Calculated properties

Q: What does HSE06 give for a complex of a F atom occupying an O lattice site and a Ca atom occupying an Al lattice site in corundum (Al2O3) (charge -1, spin 1/2, about C1 symmetry, nucleus: F with 1 Al at 1.72 Å and 1 Ca at 2.09 Å, part of the defect, 2.66 Å from the atom with the most spin) (remark: this charge is never the stable one)?
A: The net spin within the atom's Voronoi cell is 0.134 electrons, the local s-channel spin population (PAW-sphere projection) is 0.009 electrons and the integrated p spin density inside the atomic PAW sphere is 0.046 electrons.

Q: What does r²SCAN on HSE06 geometries give for substitutional Hg in Ge (at the measured lattice, charge 0, spin 1, about C3v symmetry, nucleus: Ge with 3 Ge at 2.42 to 2.44 Å and 1 Hg at 2.57 Å, 2.57 Å from the atom with the most spin, mean of 3 alike) (remark: the ground state is unsure; probably depends on the cell's size; sensitive to the k-mesh)?
A: The net spin within the atom's Voronoi cell is 0.164 electrons.

Task: estimate the HSE06 result for a complex of a Sr atom occupying a Hf lattice site and a N atom occupying an O lattice site in baddeleyite-type HfO2 (charge +2, spin 1/2, on the O site with 3 Hf at a mean 2.08 Å, about C1 symmetry, nucleus: Hf with 7 O at 2.03 to 2.36 Å, 3.24 Å from the atom with the most spin).
Answer: net spin within the atom's Voronoi cell 0.010 electrons, integrated p spin density inside the atomic PAW sphere 0.001 electrons and d-orbital spin population in the atom's PAW sphere 0.007 electrons

Task: estimate the DD-PBE0 on HSE06 geometries result for a complex of Ni at an interstitial site and substitutional Ga in Si (charge 0, spin 1/2, about Cs symmetry, nucleus: Si with 4 Si at 2.34 to 2.46 Å and 1 Ni at 2.36 Å, 2.36 Å from the atom with the most spin, mean of 2 alike).
Answer: net spin within the atom's Voronoi cell 0.008 electrons

Q: What does HSE06 give for a complex of a Sc atom occupying a Hf lattice site and a La atom occupying a Zr lattice site in HfZrO4 (Pc, #7) (polar orthorhombic phase, Hf and Zr in alternate (001) planes, charge -1, spin 1/2, about C1 symmetry, nucleus: Sc with 7 O at 2.03 to 2.40 Å, part of the defect, 2.09 Å from the atom with the most spin) (remark: this charge is never the stable one)?
A: The net spin within the atom's Voronoi cell is -0.011 electrons, the local s-channel spin population (PAW-sphere projection) is -0.002 electrons, the integrated p spin density inside the atomic PAW sphere is -0.002 electrons and the d-orbital spin population in the atom's PAW sphere is -0.010 electrons.

Q: What does PBEsol on HSE06 geometries give for a complex of a Ta atom occupying a Zr lattice site and a C atom occupying an O lattice site in baddeleyite (ZrO2) (charge 0, spin 1/2, on the O site with 4 Zr at a mean 2.21 Å, about C1 symmetry, nucleus: Zr with 6 O at 2.04 to 2.29 Å and 1 C at 2.35 Å, 2.35 Å from the atom with the most spin) (remark: this charge is never the stable one)?
A: The net spin within the atom's Voronoi cell is 0.073 electrons.

Task: estimate the r²SCAN on HSE06 geometries result for a Cd atom occupying a Si lattice site in 4H-SiC (P63mc, #186) (4H polytype, charge -1, spin 1/2, on the hexagonal site of Si, about C1 symmetry, nucleus: Si with 4 C at 1.85 to 1.89 Å, 1.85 Å from the atom with the most spin).
Answer: net spin within the atom's Voronoi cell 0.006 electrons

Q: What does PBEsol on HSE06 geometries give for a complex of a vacancy on the Ga sublattice and a Si atom occupying a Ga lattice site in GaP (charge -1, spin 1/2, about C1 symmetry, nucleus: P with 4 Ga at 2.36 to 2.38 Å, 3.84 Å from the atom with the most spin, the lower in isotropic coupling's size of 2 such)?
A: The net spin within the atom's Voronoi cell is 0.042 electrons.

Task: estimate the DD-PBE0 on HSE06 geometries result for a complex of Cu at an interstitial site and a Sn atom occupying a Si lattice site in alpha-quartz SiO2 (P3221, #154) (charge +2, spin 1/2, about C1 symmetry, nucleus: Sn with 4 O at 1.86 to 2.00 Å, part of the defect, 2.98 Å from the atom with the most spin).
Answer: net spin within the atom's Voronoi cell 0.000 electrons

Q: What does DD-PBE0 on HSE06 geometries give for a complex of a Sc atom occupying a Ga lattice site and a Mn atom occupying a Ga lattice site in GaN (charge -1, spin 5/2, about Cs symmetry, nucleus: Mn with 4 N at 2.06 to 2.08 Å, part of the defect and with the most spin)?
A: The net spin within the atom's Voronoi cell is 4.508 electrons.

Q: What does r²SCAN on HSE06 geometries give for a Ni atom occupying an Al lattice site in AlN (charge -1, spin 1, about Cs symmetry, nucleus: Ni with 4 N at 2.01 to 2.03 Å, part of the defect and with the most spin)?
A: The net spin within the atom's Voronoi cell is 1.619 electrons.

Task: estimate the HSE06 result for a complex of a F atom occupying an O lattice site and a F atom occupying an O lattice site in sinoite (Si2N2O) (charge -1, spin 1/2, about Cs symmetry, nucleus: F with 2 Si at 1.89 to 1.92 Å, part of the defect, 1.89 Å from the atom with the most spin) (remark: this charge is never the stable one).
Answer: net spin within the atom's Voronoi cell 0.091 electrons, local s-channel spin population (PAW-sphere projection) 0.004 electrons and integrated p spin density inside the atomic PAW sphere 0.065 electrons